Computed values

transition-state theory on HSE06-D3(BJ)//r²SCAN+rVV10 gives the reaction Mo(CO)6 → Mo(CO)5* + CO on (110)-oriented silicon terminated with one hydrogen per topmost surface atom (surface cell area 1.25 nm², p = 10 Pa) (remark: r2SCAN+rVV10 missed its lab check on sticking probabilities) an Arrhenius activation energy of the reaction from the adsorbed state at 250 °C of 1.41 eV, a log10 of the rate constant from the adsorbed state in s⁻¹ at 250 °C of -0.4, a log10 of the reverse rate constant in s⁻¹ at 250 °C of 4.1 and a base-10 logarithm of the reactive sticking coefficient, 250 °C of -13.9.
optB88-vdW//r²SCAN+rVV10 gives MoCl5 adsorbed on (101) face of α-cristobalite (SiO2) bearing 4.9 chlorine atoms per square nanometer (supercell area of 1.63 nm²) (remark: not checked against measurements) an energy change on adsorption of the intact molecule (negative if bound) of -0.53 eV.
transition-state theory on optB88-vdW//r²SCAN+rVV10 gives bis(cyclopentadienyl)ruthenium adsorbed on OH-terminated 4H-SiC(0001) (one OH per surface Si atom) (surface cell area 0.98 nm², p = 10 Pa) (remark: not checked against measurements; on the hexagonally stacked one of this polytype's two terraces) a base-10 logarithm of the equilibrium fractional coverage of the intact adsorbate at 250 °C, without reactions of -6.9.
optB88-vdW//r²SCAN+rVV10 predicts that the reaction O-H* + Hf(OiPr)4 → O-Hf(OiPr)3* + iPrOH (Hf(OiPr)4 = tetraisopropoxohafnium) at a full inhibitor layer of aniline (bound by aniline + OH* → C6H6N* + H2O; 4.2 per nm²), less one molecule per cell, on amorphous HfO2 film surface with an areal OH density of 6.7/nm² (supercell area of 1.19 nm²) (remark: not checked against measurements; a surface atom is drawn up, over an unknown barrier; one patch of a glass that a learned potential made) has a ΔE, separated reactants → adsorbed products of -0.99 eV and a net reaction energy with reactants and products at infinite separation of -0.11 eV.
HSE06-D3(BJ)//r²SCAN+rVV10 gives the reaction MoCl5 → MoCl4* + Cl* (opening one of the surface's Si-Ge bonds) on H-terminated Si0.5Ge0.5(100)-(2×1) (one H per dimer atom) (supercell area of 1.22 nm²) (remark: r2SCAN+rVV10 missed its lab check on barriers; a higher saddle may lie on the way; its electronic state is in doubt; one random arrangement of the alloy; other bonds change too) a surface reaction barrier starting from the adsorbed state of 0.73 eV and a saddle-point energy relative to the isolated reactants of -0.34 eV.
transition-state theory on rev-vdW-DF2//r²SCAN+rVV10 gives the reaction Ru(EtCp)2 → C14H17Ru* + H* (by C-H scission, on the surface's metal atoms; Ru(EtCp)2 = bis(ethylcyclopentadienyl)ruthenium) at a full inhibitor layer of 1-octanethiol (bound by OctSH → C8H17S* + ½ H2; 5.6 per nm²), less one molecule per cell, on pristine TiN(100) (surface cell area 1.78 nm², p = 10 Pa) (remark: not checked against measurements; from a constrained structure, not a true saddle; the final products' energy is unknown; the reference layer relaxed to a lower form; with estimated vibrations) a log₁₀ of the net reaction rate per surface site (s⁻¹) at 150 °C, side reactions ignored of -32.8, a log₁₀ of the net reaction rate per surface site (s⁻¹) at 250 °C, side reactions ignored of -26.7 and a log₁₀ of the net reaction rate per surface site (s⁻¹) at 350 °C, side reactions ignored of -22.5.
r²SCAN+rVV10 predicts that the reaction [C4H9S]* + Ru(EtCp)2 → EtCp* + [C4H9S]Ru(EtCp) (Ru(EtCp)2 = bis(ethylcyclopentadienyl)ruthenium) at a full inhibitor layer of butanethiol (bound by BuSH → C4H9S* + ½ H2; 5.0 per nm²), less one molecule per cell, on O-precovered Mo(110) (θ = 0.5 ML, threefold hollows, 2×1 structure) (supercell area of 1.82 nm²) (remark: not checked against measurements; the reference layer relaxed to a lower form) has a net reaction energy with reactants and products at infinite separation of 3.41 eV.
transition-state theory on rev-vdW-DF2//r²SCAN+rVV10 predicts that the reaction Mo(PhEt)2 → Mo(PhEt)* + PhEt* (Mo(PhEt)2 = bis(ethylbenzene)molybdenum) on bare Cu(111) slab (surface cell area 1.48 nm², p = 10 Pa) (remark: this method missed its lab check on sticking probabilities; crowded by its periodic images; the adsorbed molecule is an ion; the path was followed in a higher electronic state; the saddle covers only part of the step) has an Arrhenius activation energy of the reaction from the adsorbed state at 250 °C of 1.50 eV and a log10 of the rate constant from the adsorbed state in s⁻¹ at 250 °C of -1.7.
optB88-vdW//r²SCAN+rVV10 gives the reaction TiBr4 → TiBr4* (between the inhibitors) at a full inhibitor layer of butanethiol (bound by BuSH → C4H9S* + ½ H2; 5.7 per nm²), less one molecule per cell, on bare Ru(0001) slab (supercell area of 1.57 nm²) (remark: not checked against measurements; the inhibitors move aside, over an unknown barrier) a ΔE, separated reactants → adsorbed products of -1.43 eV.
transition-state theory on ωB97M-V//r²SCAN+rVV10 predicts that the reaction F* + HfCl4 → Cl* + HfFCl3 at a full inhibitor layer of aniline (bound by aniline → aniline*; 0.9 per nm²) on a-Al2O3 (F coverage: 7.2 nm⁻²) (surface cell area 1.11 nm², p = 10 Pa) (remark: not checked against measurements; in the adsorbed product the ligand only bridges to the surface; one patch of a glass that a learned potential made; the slab has a lower form; with estimated vibrations) has a log10 of the reverse rate constant in s⁻¹ at 250 °C of 10.1, an EA (Arrhenius) for volatile product desorption at 250 °C of 1.37 eV and a log10 k in s⁻¹ for the product desorption step at 250 °C of 4.5.
optB88-vdW//r²SCAN+rVV10 gives the reaction Hf(NMe2)4 → Hf(NMe2)3* + NMe2* (Hf(NMe2)4 = tetrakis(dimethylamido)hafnium) at a full inhibitor layer of benzoic acid (bound by PhCOOH → C7H5O2* + ½ H2; 2.0 per nm²) on bare W(110) slab (supercell area of 1.48 nm²) (remark: not checked against measurements; the inhibitors move aside, over an unknown barrier) a saddle-point energy relative to the isolated reactants of 1.22 eV, a surface reaction barrier starting from the adsorbed state of 2.28 eV, a change in transition-state energy on inhibition, inhibited minus uninhibited, most favourable site on each surface of 4.18 eV and a ΔE, separated reactants → adsorbed products of -0.61 eV.
HSE06-D3(BJ)//r²SCAN+rVV10 predicts that the reaction O-[C6H11]* + Hf(NMe2)4 → O-Hf(NMe2)3* + [C6H11]NMe2 (Hf(NMe2)4 = tetrakis(dimethylamido)hafnium) at a full inhibitor layer of 3-hexyne (bound by hexyne + H* → C6H11*; 2.7 per nm²), less one molecule per cell, on amorphous MoO3 with 4.1 × 10¹⁴ OH/cm² (model of Mo native oxide) (supercell area of 1.46 nm²) (remark: not checked against measurements; one patch of a glass that a learned potential made) has a ΔE, separated reactants → adsorbed products of -1.79 eV and a net reaction energy with reactants and products at infinite separation of -1.24 eV.
transition-state theory on rev-vdW-DF2//r²SCAN+rVV10 (no better than guessing on published processes) gives the initial uptake of tricarbonyl(trimethylenemethane)ruthenium with no inhibitor on bare tetragonal W2N(001), of the β-Mo2N type versus amorphous SiO2 with 4.1 OH per nm² (precursor at 10 Pa) (remark: this method missed its lab check on sticking probabilities; first steps on ideal surfaces, not a film's selectivity; one patch of a glass that a learned potential made; the reference surface relaxed to a lower form; the slab has a lower form; this approach missed its lab check on selectivity; uptake on W2N(001) may be too high) a log₁₀(r(W2N(001))/r(SiO2)), T = 150 °C of 8.7.
transition-state theory on r²SCAN+rVV10 (no better than guessing on published processes) gives the initial uptake of methoxo(methyl)bis(methylcyclopentadienyl)hafnium with no inhibitor on bare Cu(111) versus α-cristobalite SiO2(101) with 4.9 Si-H per nm² (partial pressure of the precursor: 10 Pa) (remark: this method missed its lab check on sticking probabilities; first steps on ideal surfaces, not a film's selectivity; the limits are for a further step that takes 1 s or no time; this approach missed its lab check on selectivity; uptake on Cu(111) may be too high) a log10(r_Cu(111) / r_H:cristobalite), lower limit, at 150 °C of 10.2, a log10(r_Cu(111) / r_H:cristobalite), lower limit, at 250 °C of 8.2, a log10(r_Cu(111) / r_H:cristobalite), lower limit, at 350 °C of 7.0, an upper limit of the common logarithm of the uptake rate on Cu(111) relative to H-passivated cristobalite at 150 °C of 22.7, an upper limit of the common logarithm of the uptake rate on Cu(111) relative to H-passivated cristobalite at 250 °C of 19.1 and an upper limit of the common logarithm of the uptake rate on Cu(111) relative to H-passivated cristobalite at 350 °C of 16.2.
ωB97M-V//r²SCAN+rVV10 predicts that the reaction N-H* + Hf(NMe2)4 → N-Hf(NMe2)3* + HNMe2 (Hf(NMe2)4 = tetrakis(dimethylamido)hafnium) at a full inhibitor layer of pinacolborane (bound by HBpin + H* → BC6H12O2* + H2; 1.7 per nm²) on non-crystalline Si3N4 with 4.3 surface NH2 and 4.3 surface NH per square nanometer (supercell area of 1.16 nm²) (remark: not checked against measurements; its edge-sharing tetrahedra may be unusually reactive; one patch of a glass that a learned potential made; the slab has a lower form) has a saddle-point energy relative to the isolated reactants of 0.24 eV, a surface reaction barrier starting from the adsorbed state of 1.23 eV, a change in transition-state energy on inhibition, inhibited minus uninhibited, most favourable site on each surface of 1.23 eV, a ΔE, separated reactants → adsorbed products of 0.10 eV and a net reaction energy with reactants and products at infinite separation of 0.69 eV.
transition-state theory on r²SCAN+rVV10 predicts that the reaction Hf(NMe2)4 → Hf(NMe2)3* + NMe2* (Hf(NMe2)4 = tetrakis(dimethylamido)hafnium) at a full inhibitor layer of ethanol (bound by EtOH → C2H5O* + ½ H2; 7.8 per nm²), less one molecule per cell, on bare cubic TaN(100), distorted (1.54 nm² cell, gas at 10 Pa) (remark: not checked against measurements; a structure isn't fully relaxed; from a constrained structure, not a true saddle; its electronic state is in doubt; the ideal slab's distortion is peculiar to this cell; the inhibitors move aside, over an unknown barrier; with estimated vibrations) has a log10 of the first-order pre-exponential factor for reaction of the adsorbed species in s⁻¹ at 250 °C of 8.4 and a log10 of the rate constant from the adsorbed state in s⁻¹ at 250 °C of -28.2.